{"compound": "BiMgSbO₆", "space_group": "#102", "method": "DFT-r2SCAN", "crystal density [g/cm³]": 6.96, "ΔE vs. competing phases [meV atom⁻¹]": 13, "cohesive energy of the solid [eV atom⁻¹]": 4.29}
{"compound": "Nb2TcRhAs2", "space_group": "Pmn21", "method": "DFT-r2SCAN", "crystal density [g/cm³]": 9.57, "cohesive energy of the solid [eV atom⁻¹]": 5.61, "density of states at the Fermi energy [per eV per atom]": 0.277}
{"compound": "PbUSe3", "space_group": "Pnma", "method": "r2SCAN+rVV10", "crystal density [g/cm³]": 8.34, "cohesive energy of the solid [eV atom⁻¹]": 4.61}
{"compound": "GdFeBr", "space_group": "#164", "method": "r2SCAN+rVV10", "crystal density [g/cm³]": 6.75, "ΔE vs. competing phases [meV atom⁻¹]": 49, "cohesive energy of the solid [eV atom⁻¹]": 4.50, "density of states at the Fermi energy [per eV per atom]": 0.23}
{"compound": "BaPbSnF₆", "space_group": "#129", "method": "r2SCAN+rVV10", "crystal density [g/cm³]": 6.32, "ΔE vs. competing phases [meV atom⁻¹]": 8, "cohesive energy of the solid [eV atom⁻¹]": 4.68}
{"compound": "Rb₃YF₆", "space_group": "#14", "method": "DFT-r2SCAN", "crystal density [g/cm³]": 3.66, "ΔE vs. competing phases [meV atom⁻¹]": 9, "cohesive energy of the solid [eV atom⁻¹]": 4.73}
{"compound": "strontium hydride bromide (SrHBr)", "space_group": "#129", "lab value": "density 4.22 g/cm³ (PbClF type, 298 K)", "method": "DFT-r2SCAN", "crystal density [g/cm³]": 4.28, "ΔE vs. competing phases [meV atom⁻¹]": -46, "cohesive energy of the solid [eV atom⁻¹]": 3.43}
{"compound": "BiZnO₂Cl", "space_group": "#11", "method": "r2SCAN+D4", "crystal density [g/cm³]": 6.29, "ΔE vs. competing phases [meV atom⁻¹]": 69}